Computed values

DFT-PBE gives HfTi₃Si₄ in Pmmm, No. 47 (+1% isotropic strain within the (001) plane) a lattice constant a of 3.747 Å, a lattice constant b of 4.372 Å, a lattice constant c of 7.585 Å, a density of 5.806 g/cm³, a mean distance to the nearest neighbour of 2.647 Å and a shortest distance from Hf to its first shell of neighbours of 2.716 Å.
DFT-HSE06 predicts that KZn4As3 in P4/mmm has a calculated band gap of 0.80 eV.
PBE+D3(BJ) gives AuAlTeSe in Pmm2, No. 25 (at p = 8 GPa) a lattice constant a of 3.973 Å, a lattice constant b of 3.983 Å, a lattice constant c of 5.198 Å, a density of 8.690 g/cm³, a mean distance to the nearest neighbour of 2.611 Å and a shortest distance from Te to its first shell of neighbours of 2.695 Å.
DFT-PBEsol predicts that NiAl₇ in I4/mmm, No. 139 has a density of states within about 0.2 eV of the Fermi level of 0.324 states/eV per atom.
GFN1-xTB (tight binding) predicts that InGa₅NAs₅ in P3m1, No. 156 (remark: without LO-TO splitting) has a highest zone-center phonon of 462 cm⁻¹.
MACE-MPA-0 (machine-learned potential) gives AgCuSn2 in P3m1 a shear modulus (Hill average) of 14.35 GPa, a Young's modulus (Hill average) of 39.71 GPa, an elastic constant C11 of 71.68 GPa, an elastic constant C12 of 58.24 GPa, an elastic constant C13 of 40.07 GPa and an elastic constant C33 of 92.79 GPa.
HSEsol predicts that CrF₂ in P2₁/c, No. 14 (uniaxially strained by +2.25% along [100]) has a largest spin moment on one atom of 3.776 μB. When unstrained CrF2 (distorted rutile, P21/c) is measured, the ordered moment is 4 μB (for Cr).
DFT-PBE predicts that wurtzite ZnO (at p = 20 GPa) has a change in volume of -11.18 %.
DFT-PBE gives VNbSe₄ in Pmma, No. 51 a formation energy of -0.42 eV per atom.
HSE06@PBE predicts that SnZnO₂ in Aem2, No. 39 has a calculated smallest direct gap of 2.821 eV.
PBE0@PBE gives a freestanding sheet of WSSe (under an in-plane biaxial strain of +1.5%) (remark: doubtful) an electron affinity of 2.90 eV.
DFT-PBE predicts that ScInN₂ in C2/m, No. 12 (-0.5% isotropic strain within the (001) plane) has a calculated smallest direct gap of 1.533 eV.